DFT results

| Compound | Symmetry | System | Functional | Remark | Surface energy [J/m2] |
|---|---|---|---|---|---|
| W2Mo3 | C2/m | (100) surface, 19.4 Å film | PET-OMAD-S (machine-learned potential) | - | 3.22 |
| Ni3Fe | Pmmn, #59 | (100) surface, 6.0 Å film | PW91 | doubtful: it includes the strain energy of another functional's geometry | 2.22 |
| ordered In0.8Ga0.2Bi | I-4m2, #119 | (100) surface, 7.2 Å film | PET-OMat-S (machine-learned potential) | - | 0.26 |
| gallium antimonide | I-4m2, #119 | (100) surface, 8.3 Å film | PET-MAD-S 1.6 (machine-learned potential) | - | 0.49 |
| orthorhombic nickel germanide | Pnma, #62 | (100) surface, 5.3 Å film | r2SCAN+rVV10 | - | 2.02 |
| magnesium sulfide | P63mc, #186 | (10-10) surface, 6.9 Å film | PBEsol | doubtful: it includes the strain energy of another functional's geometry | 0.69 |
| Y2Sc3AlN6 | C2/m | (010) surface, 14.6 Å film | PET-OMat-S (machine-learned potential) | - | 2.08 |
| ordered MgS0.5Se0.5 | P3m1, #156 | (11-20) surface, 6.2 Å film | PET-OMAD-S (machine-learned potential) | - | 0.52 |